{"compound": "In grain-boundary diffusion in the Σ = 11 (113)[1-10] symmetric tilt GB of FCC Rh", "method": "PBEsol", "remark": "the same calculation in r2SCAN missed its lab check", "segregation energy relative to the most stable site in bulk Rh (negative = favourable) [eV]": -0.38}